A neutral native calcium interstitial in rhombohedral CaBi2ZrO6 (R3, #146) (30-atom cell, μ_i = μ_i(pure element)) was studied in SevenNet-l3i5 (machine-learned potential), where its ΔE_f equals 0.4 eV.

Within DFT-HSE06, the (100) surface of Mg2CdZn2Se5 (Imm2) (4.1 Å film) is found to have a conduction band minimum below the vacuum level of 3.1 eV.

cubic MgIrCoAl (F-43m, #216) was studied in PBEsol+DMFT, where its largest lasting magnetic moment of any d shell in the paramagnetic regime equals 0.243 Bohr magnetons, its largest equal-time local magnetic moment of any d shell equals 1.373 Bohr magnetons and its quasiparticle mass renormalisation equals 1.425.

monoclinic ordered Ca2Mg0.5Cd0.5PAs (Cm, #8) was studied in vdW-DF, where its formation energy from the elements equals -1.1 eV per atom.